Calculated properties

## CaNi2Sb2 (space group I4/mmm)
DFT-PBEsol results
formation enthalpy: -0.51 eV/atom

## B2 NiMn (space group Pm-3m), -2% uniaxial strain along [001]
PBEsol+DMFT results
maximum long-time d-shell magnetic moment in the paramagnetic phase: 3.527 Bohr magnetons
maximum instantaneous local moment of a d shell: 3.680 Bohr magnetons